Calculated properties

Formula	Space group	System	Theory	Remark	Result
monoclinic Ga$_{2}$Ti$_{2}$O$_{7}$	P2$_{1}$/c	n-type conduction	HSE06 with spin–orbit coupling	-	Seebeck coefficient S at T = 900 K and doping concentration 1e+18 cm⁻³ -812 μV/K; Seebeck coefficient S at T = 900 K and doping concentration 1e+19 cm⁻³ -614 μV/K; Seebeck coefficient S at T = 900 K and doping concentration 1e+20 cm⁻³ -415 μV/K; Seebeck coefficient S at T = 900 K and doping concentration 1e+21 cm⁻³ -215 μV/K
LaBi	Fm-3m	holes	r2SCAN with spin–orbit coupling	The undoped crystal's own electrons and holes change the coefficient by 10 μV/K or more up to 10²⁰ per cm³ at 300 K, up to 10²⁰ at 600 K and up to 10²¹ at 900 K, and the second set's often at heavier doping and lower temperature too. Those values, of which some even have their sign reversed, hang on the overlap, and on giving electrons and holes the same relaxation time. r2SCAN can close a real gap. HSE06 gives these bands no gap	Seebeck coefficient S at T = 900 K and doping concentration 1e+18 cm⁻³ -17 μV/K; Seebeck coefficient S at T = 900 K and doping concentration 1e+19 cm⁻³ -16 μV/K; Seebeck coefficient S at T = 900 K and doping concentration 1e+20 cm⁻³ -9 μV/K; Seebeck coefficient S at T = 900 K and doping concentration 1e+21 cm⁻³ 58 μV/K
triclinic In$_{2}$(C$_{2}$O$_{4}$)(SeO$_{3}$)$_{2}$·4H$_{2}$O	P-1	n-type conduction	r2SCAN with spin–orbit coupling	The electrons are so heavy that they may hop rather than move in bands, which the calculation assumes	Seebeck coefficient S at T = 900 K and doping concentration 1e+18 cm⁻³ -749 μV/K; Seebeck coefficient S at T = 900 K and doping concentration 1e+19 cm⁻³ -550 μV/K; Seebeck coefficient S at T = 900 K and doping concentration 1e+20 cm⁻³ -351 μV/K; Seebeck coefficient S at T = 900 K and doping concentration 1e+21 cm⁻³ -143 μV/K
orthorhombic AgInTeSe	I2$_{1}$2$_{1}$2$_{1}$	n-type conduction	HSE06 with spin–orbit coupling	-	Seebeck coefficient S at T = 900 K and doping concentration 1e+18 cm⁻³ -341 μV/K; Seebeck coefficient S at T = 900 K and doping concentration 1e+19 cm⁻³ -168 μV/K; Seebeck coefficient S at T = 900 K and doping concentration 1e+20 cm⁻³ -63 μV/K
tetragonal Li$_{3}$CuO$_{3}$	P4$_{2}$/mnm	holes	r2SCAN with spin–orbit coupling	The undoped crystal's own electrons and holes change the coefficient by 10 μV/K or more up to 10¹⁸ per cm³ at 900 K, and the second set's often at heavier doping and lower temperature too. Those values hang on the gap, and on giving electrons and holes the same relaxation time. r2SCAN usually makes a gap too narrow. HSE06 gives these bands a gap of 2.91 eV; The holes are so heavy that they may hop rather than move in bands, which the calculation assumes	Seebeck coefficient S at T = 900 K and doping concentration 1e+18 cm⁻³ 785 μV/K; Seebeck coefficient S at T = 900 K and doping concentration 1e+19 cm⁻³ 750 μV/K; Seebeck coefficient S at T = 900 K and doping concentration 1e+20 cm⁻³ 553 μV/K; Seebeck coefficient S at T = 900 K and doping concentration 1e+21 cm⁻³ 356 μV/K
monoclinic CuCd$_{2}$GaS$_{4}$	Cm	n-type conduction	r2SCAN with spin–orbit coupling	The undoped crystal's own electrons and holes change the coefficient by 10 μV/K or more up to 10¹⁸ per cm³ at 600 K and up to 10¹⁹ at 900 K, and the second set's often at heavier doping and lower temperature too. Those values hang on the gap, and on giving electrons and holes the same relaxation time. r2SCAN usually makes a gap too narrow. HSE06 gives these bands a gap of 1.13 eV	Seebeck coefficient S at T = 900 K and doping concentration 1e+18 cm⁻³ -133 μV/K; Seebeck coefficient S at T = 900 K and doping concentration 1e+19 cm⁻³ -153 μV/K; Seebeck coefficient S at T = 900 K and doping concentration 1e+20 cm⁻³ -99 μV/K
orthorhombic CsYCdSe$_{3}$	Cmcm	holes	r2SCAN with spin–orbit coupling	-	Seebeck coefficient S at T = 900 K and doping concentration 1e+18 cm⁻³ 680 μV/K; Seebeck coefficient S at T = 900 K and doping concentration 1e+19 cm⁻³ 482 μV/K; Seebeck coefficient S at T = 900 K and doping concentration 1e+20 cm⁻³ 288 μV/K; Seebeck coefficient S at T = 900 K and doping concentration 1e+21 cm⁻³ 121 μV/K
monoclinic Cu$_{2}$ZnSiTeSe$_{3}$	Cm	holes	r2SCAN with spin–orbit coupling	The undoped crystal's own electrons and holes change the coefficient by 10 μV/K or more up to 10¹⁸ per cm³ at 600 K and up to 10¹⁹ at 900 K, and the second set's often at heavier doping and lower temperature too. Those values, of which some even have their sign reversed, hang on the gap, and on giving electrons and holes the same relaxation time. r2SCAN usually makes a gap too narrow. HSE06 gives these bands a gap of 1.27 eV	Seebeck coefficient S at T = 900 K and doping concentration 1e+18 cm⁻³ -4 μV/K; Seebeck coefficient S at T = 900 K and doping concentration 1e+19 cm⁻³ 472 μV/K; Seebeck coefficient S at T = 900 K and doping concentration 1e+20 cm⁻³ 316 μV/K; Seebeck coefficient S at T = 900 K and doping concentration 1e+21 cm⁻³ 159 μV/K
triclinic PtS$_{4}$F	P-1	n-type conduction	HSE06 with spin–orbit coupling	-	Seebeck coefficient S at T = 900 K and doping concentration 1e+18 cm⁻³ -768 μV/K; Seebeck coefficient S at T = 900 K and doping concentration 1e+19 cm⁻³ -570 μV/K; Seebeck coefficient S at T = 900 K and doping concentration 1e+20 cm⁻³ -373 μV/K; Seebeck coefficient S at T = 900 K and doping concentration 1e+21 cm⁻³ -184 μV/K
monoclinic Sr$_{2}$BiSbO$_{6}$	C2/m	holes	HSE06 with spin–orbit coupling	-	Seebeck coefficient S at T = 900 K and doping concentration 1e+18 cm⁻³ 725 μV/K; Seebeck coefficient S at T = 900 K and doping concentration 1e+19 cm⁻³ 526 μV/K; Seebeck coefficient S at T = 900 K and doping concentration 1e+20 cm⁻³ 329 μV/K; Seebeck coefficient S at T = 900 K and doping concentration 1e+21 cm⁻³ 139 μV/K
trigonal Ag$_{2}$Sc$_{2}$HfS$_{6}$	P-31m	n-type conduction	HSE06 with spin–orbit coupling	-	Seebeck coefficient S at T = 900 K and doping concentration 1e+18 cm⁻³ -707 μV/K; Seebeck coefficient S at T = 900 K and doping concentration 1e+19 cm⁻³ -509 μV/K; Seebeck coefficient S at T = 900 K and doping concentration 1e+20 cm⁻³ -313 μV/K; Seebeck coefficient S at T = 900 K and doping concentration 1e+21 cm⁻³ -134 μV/K
alpha-potassium tetrabromozincate	-	n-type conduction	r2SCAN with spin–orbit coupling	-	Seebeck coefficient S at T = 900 K and doping concentration 1e+18 cm⁻³ -521 μV/K; Seebeck coefficient S at T = 900 K and doping concentration 1e+19 cm⁻³ -324 μV/K; Seebeck coefficient S at T = 900 K and doping concentration 1e+20 cm⁻³ -146 μV/K